an isolated pair of neutral Ge and Ag atoms, lowest electronic state found, relative to the separate atoms by scalar-relativistic ωB97M-V (remark: not checked against measurements) -> interaction energy (2.2 Å apart) -1.320 eV
amorphous InGaZnO4, Ga atom (bonded to 4 O; 3.54 Å from the defect) at an O vacancy holding two H (charge 0; as two H on metals; the missing O was bonded to 1 In and 2 Ga; nearest metals Ga at 2.0 Å, Ga at 2.0 Å, In at 2.4 Å, Zn at 2.9 Å and Zn at 3.0 Å) by LAK on r2SCAN geometries (remark: such values missed their lab check; a learned potential made the glass) -> quadrupole coupling C_Q of ⁷¹Ga 11.9 MHz
gas-phase dissociative ionization e⁻ + WO2(NMe2)2 → WO(NMe2)2 + O⁺ + 2 e⁻ by r2SCAN-D4//ωB97X-D3(BJ) (remark: not checked against measurements) -> thermochemical threshold energy at 0 K 21.13 eV
gas-phase reaction InF2(OH) → InF(OH) + F by r2SCAN-D4//PBE0-D3(BJ) (remark: not checked against measurements) -> bond dissociation enthalpy at 298 K 426.3 kJ/mol
otherwise hydrogen-terminated Si(001) 2x1 surface with non-rebonded SB-type steps, reaction Si2H6(g) → SiH3* + SiH3* (dissociative adsorption) at two neighbouring atoms of a step's edge (bare Si and bare Si), 4.73 nm² supercell by transition-state theory on RPBE//r2SCAN+rVV10 (remark: r2SCAN+rVV10 missed its lab check on barriers; a spin crossing wasn't calculated; its electronic state is in doubt) -> log10 of the rate of crossing the barrier in s⁻¹ (from the gas at 1 Torr, per free site, 400 °C) -8.0, log10 of the rate of crossing the barrier in s⁻¹ (from the gas at 1 Torr, per free site, 600 °C) -5.7, log10 of the rate of crossing the barrier in s⁻¹ (from the gas at 1 Torr, per free site, 800 °C) -4.2, log10 of the rate of crossing the barrier in s⁻¹ (from the gas at 1 Torr, per free site, 1000 °C) -3.2
monoclinic Al7GaN8 [Cm], indium replacing aluminum, alloy with ordered site occupancy, 2a crystallographic site with 4 adjacent nitrogen atoms, 1.90 Å away on average by DD-RSH-CAM -> distance from the In atom to its nearest neighbour, N (charge 0) 2.09 Å, displacement of the In atom from the lattice site (charge 0) 0.00 Å
AlN(10-10), with one F on each top Al and one H on each top N, Cl atom (bonded to Hf; one of 4 alike) of intact adsorbed HfCl4, adsorbate coverage of 1.08 per nm² by HSE06 ΔSCF on r2SCAN+rVV10 geometries (remark: not checked against measurements) -> core-level Cl 2p3/2 binding-energy shift (relative to Cl bonded to Hf in gaseous HfCl4) -1.71 eV
gas-phase fragmentation reaction [HfCl2(NH2)2]⁺ → [NH2]⁺ + HfCl2(NH2) by ωB97M-V//ωB97X-D3(BJ) (remark: not checked against measurements) -> dissociation energy at 0 K 6.51 eV
a single Ir adatom at an A step (with a square microfacet), with Zn in every second site of its edge, of Ir(111) by r2SCAN+rVV10 (remark: this method missed its lab check on metal adatoms; the added element's arrangement is assumed; one such structure, met by chance) -> adsorption energy from the free atom, once it has entered or rearranged the surface -8.029 eV
gaseous CoI3, name: cobalt triiodide by ωB97M-V//ωB97X-D3(BJ) -> I 5p share of the orbital emptied by vertical ionization 100 %, root-mean-square radius of the orbital emptied by vertical ionization 2.8 Å
cleavage of oxygen from surface-bound CH3CH(O)CHN(CH2)CH2, with CH3CHCHN(CH2)CH2 and O both staying adsorbed, on NiSi2(111) terminated by silicon by optB88-vdW//rev-vdW-DF2 (remark: the same calculation in rev-vdW-DF2 missed its lab check) -> activation barrier from the adsorbed reactant 1.04 eV
amorphous HfO2 with 6.7 OH per nm², reaction O-[C4H12NSi]* + HfCp2Me2 → O-Hf(C5H5)2Me* + [C4H12NSi]Me (HfCp2Me2 = bis(cyclopentadienyl)dimethylhafnium) at a full inhibitor layer of bis(dimethylamino)dimethylsilane (bound by SiMe2(NMe2)2 + H* → SiC4H12N* + C2H7N; 1.7 per nm²), less one molecule per cell,, 1.19 nm² cell by r2SCAN+rVV10 (remark: an unconfirmed saddle; one patch of a glass that a learned potential made; other bonds change too) -> Bader charge of the reacting O atom at the transition state -1.54 e, Bader charge of the reacting Si atom at the transition state 2.97 e, Bader charge of the reacting Hf atom at the transition state 2.21 e, Bader charge of the reacting C atom at the transition state -0.54 e
the reaction CCHCHCC* → CHCC* + CHC* on Al/Ni-terminated NiAl(110) by rev-vdW-DF2 (remark: not checked against measurements) -> reaction energy (each species adsorbed separately) 0.85 eV
amorphous HfF4, ligand transfer F* + AlCl(CH3)2 → Cl* + AlF(CH3)2, which hands Cl to a top Hf atom (originally bonded to 6 F), 1.39 nm² cell by r2SCAN+rVV10 (remark: one site of one small amorphous model) -> Cl-Hf distance at the transition state (a bond that the reaction forms) 2.37 Å, Al-F distance at the transition state (a bond that the reaction forms) 3.03 Å, Al-Cl distance at the transition state (a bond that the reaction breaks) 3.52 Å, F-Hf distance at the transition state (a bond that the reaction breaks) 1.92 Å, lower bound on the transition state's imaginary frequency 63 cm-1
gaseous IrCl3(OH)⁻, anion of: trichloro(hydroxo)iridium by ωB97M-V//ωB97X-D3(BJ) -> ground-state spin multiplicity 3
a-Al3O3N, one He atom, lowest-energy site in one cell, centered 2.18 Å from the nearest atom of the pristine glass, shortest contact He–Al 2.20 Å by rev-vdW-DF2 on r2SCAN+rVV10 geometries (remark: not checked against measurements; a learned potential made the glass) -> solution energy (from the free gas, negative if bound) 0.41 eV
adsorbate-free Ru(0001), surface Ru atom (bonded to 9 Ru, and to C of the adsorbate; 0.1 Å above the adsorbate-free surface's top heavy atom; one of 2 alike) beside intact adsorbed CF2, adsorbate coverage of 0.99 per nm² by r2SCAN on r2SCAN+rVV10 geometries -> Bader charge of Ru (ground state) 0.08 e, Bader charge of Ru (with the core hole, counting its charge) -0.23 e
gas-phase dissociative ionization e⁻ + SiH3(StBu) → SiH2(StBu) + H⁺ + 2 e⁻ by PBE0-D3(BJ)//ωB97X-D3(BJ) (remark: not checked against measurements) -> thermochemical threshold energy at 0 K 17.20 eV
OH⁻-mediated B–N bond scission in the SiBN model cluster B(OH)2-NHSiH3 in water, extra explicit waters: 3, etchant: 1 M, mechanism: associative by r2SCAN-D4/SMD//B3LYP-D4 (remark: this method missed its lab check) -> Gibbs energy of the reactant complex relative to the separated reactants (25 °C) -3.4 kJ/mol, Gibbs energy of the first transition state relative to the separated reactants (B-O forms and H transfer, 25 °C) 52.0 kJ/mol, Gibbs energy of the first intermediate relative to the separated reactants (adduct, 25 °C) 14.9 kJ/mol, Gibbs energy of the second transition state relative to the separated reactants (H transfer, 25 °C) 26.4 kJ/mol, Gibbs energy of the second intermediate relative to the separated reactants (adduct, 25 °C) 27.2 kJ/mol, Gibbs energy of the third transition state relative to the separated reactants (B-N breaks, 25 °C) 27.1 kJ/mol
free-standing ZrO2 slab (parent phase: tetragonal P42/nmc, orientation: (101), cation layers: 3), indices referred to a 3.6 × 3.6 × 5.2 Å cell, in-plane lattice parameters optimized, as-cut areas used, clean surfaces by one-shot HSE06 on r2SCAN+rVV10 orbitals and geometries (remark: not checked against measurements) -> energy of the crystal that it was cut from relative to the bulk monoclinic (P21/c) phase 96.6 meV per cation
amorphous SiO2 with 4.1 OH per 100 Å² of surface, reaction O-H* + HfCl4 → O-HfCl3* + HCl at a full inhibitor layer of (dimethylamino)trimethylsilane (bound by SiMe3(NMe2) + H* → SiC3H9* + C2H7N; 2.8 per nm²), surface cell area 1.45 nm² by ωB97M-V//r2SCAN+rVV10 (remark: not checked against measurements; one patch of a glass that a learned potential made; the slab has a lower form) -> transition-state energy (relative to the separated reactants) 0.53 eV, activation barrier (from the adsorbed state) 1.15 eV, shift of the transition-state energy by the inhibitor (inhibited less uninhibited surface, each at its best site) 1.25 eV, reaction energy (from the separated reactants to the adsorbed products) -0.13 eV, reaction energy (from the separated reactants to the separated products) 0.13 eV
CaAg2Ge2 [I4/mmm], (111) top surface, current along [1-10], single crystal with fully diffuse surfaces by r2SCAN + a Boltzmann size-effect model (remark: not checked against measurements; its bulk resistivity comes from a calculation that missed its lab check) -> thin-film resistivity at 295 K (5 nm thick) 33.3 μΩ cm, thin-film resistivity at 295 K (10 nm thick) 23.6 μΩ cm, thin-film resistivity at 295 K (20 nm thick) 18.5 μΩ cm
the reaction MoI4* + Si* → MoI3* + SiI* on Si-terminated tetragonal MoSi2(112) by harmonic transition-state theory on rev-vdW-DF2 (remark: this method missed its lab check on barriers; the surface itself rearranges; a lower path, on which other bonds change too, may exist) -> log10 of the backward rate constant in s⁻¹ (300 °C, per site at unit coverages) -7.2
gas-phase dissociative electron attachment e⁻ + Sb2 → Sb⁻ + Sb, parent molecule: diantimony by PBE0-D3(BJ)//ωB97X-D3(BJ) (remark: not checked against measurements) -> thermochemical threshold energy at 0 K 1.70 eV
the gas-phase dissociation 4-MeOC6H4NH2⁺ → C7H8NO⁺ (SMILES COc1ccc([NH])cc1) + H, parent molecule: 4-methoxyaniline by ωB97M-V//ωB97X-D3(BJ) (remark: not checked against measurements) -> dissociation energy at 0 K 3.81 eV
gaseous ZrCl3(NEt2), name: trichloro(diethylamido)zirconium by ωB97M-V without VV10//ωB97X-D3(BJ) -> dipole moment 4.11 D
gas-phase dissociative ionization e⁻ + HNiPr2 → NHiPr⁺ (rearranged) + iPr + 2 e⁻, parent molecule: diisopropylamine by B2GP-PLYP-D3(BJ)//ωB97X-D3(BJ) (remark: this method's mean absolute error is over its lab check's limit) -> thermochemical threshold energy at 0 K 8.12 eV
cluster of 5 Mo atoms on freestanding single-layer MoS2 with one S vacancy per 16 top-layer S sites, most stable configuration found, no reaction with the surface by PBEsol (remark: the same calculation in r2SCAN+rVV10 missed its lab check) -> energy per atom relative to the bulk metal 2.13 eV, binding energy per atom against free atoms (positive if bound) 4.99 eV
the aqueous conversion of [Mg(C4H4O6)(H2O)5] (octahedral, singlet, ligand bound by 1 carboxyl O, protonated at alcohol O ×2) to [Mg(C4H4O6)(H2O)4] (octahedral, singlet, ligand bound by 1 alcohol OH and 1 carboxyl O, protonated at alcohol O and coordinated alcohol O), balanced by liquid water; ligand, in any protonation state: L-tartrate by ωB97M-V/SMD//B3LYP-D4 with no outer waters (remark: not checked against measurements) -> standard Gibbs energy change at 25 °C 1.8 kJ/mol
Si2N2O layer on Si(001), Si dangling bond (backed by three Si, a centre of the Pb family) near the interface, 0.8 Å into the Si from interface 1, total charge 0, reaction: Si-H + HF → Si-F + H2 by HISS (remark: one path at one site in one model; an end point may not be fully relaxed; the path dips below its start; not checked against measurements) -> energy of the initial state relative to the neutral passivated site alone and HF in the gas 0.75 eV
the gas-phase reaction SiMe3(NiPr2) → SiMe3 + NiPr2 by PBE0-D3(BJ) (remark: not checked against measurements) -> bond dissociation enthalpy at 298 K 361.1 kJ/mol, reaction entropy at 298 K and 1 bar 200 J/(mol K)
gaseous InCl(AsH3), name: (arsine)chloroindium by ωB97M-V//ωB97X-D3(BJ) -> change in the cation's energy on relaxing from the neutral's geometry -0.60 eV, change in the anion's energy on relaxing from the neutral's geometry -0.12 eV